Calculated properties

pyrochlore lanthanum dititanate; HSE; calculated band gap: 4.43 eV [lab value: La2Ti2O7 (monoclinic perovskite, P21): band gap 3.8 eV]
tetragonal sodium zinc arsenide NaZnAs [P4/nmm]; HSE; calculated band gap: 1.15 eV
tetragonal lithium strontium nitride LiSrN [P4_2/mmc]; B3LYP; calculated band gap: 1.67 eV
monoclinic arsenic triselenide [C2/m]; HSE; calculated band gap: 1.06 eV [lab value: As2Se3 (amorphous): optical gap 1.8 eV (bulk glass)]
monoclinic CuBSeS [Cc]; DD-RSH-CAM with spin-orbit coupling; calculated band gap: 2.66 eV
tetragonal cadmium zinc selenide Cd4ZnSe5 [I-4]; HSE; calculated band gap: 1.66 eV
tetragonal strontium hafnium nitride SrHfN2 [P4/nmm]; DD-r²SCANH with spin-orbit coupling; calculated band gap: 2.95 eV
orthorhombic Cu2SiSeS2 [Imm2]; B3LYP; calculated band gap: 1.58 eV
Ba2Ge5Si3O18 [P-6]; HSE; calculated band gap: 5.33 eV
TbCuOSe [P4/nmm]; r²SCAN (remark: 4f levels left out); calculated band gap: 1.75 eV
orthorhombic silver zinc gallium sulfide AgZnGaS3 [C222]; HSE; calculated band gap: 2.08 eV
orthorhombic magnesium cadmium telluride MgCd2Te3 [Imm2]; HSE; calculated band gap: 2.07 eV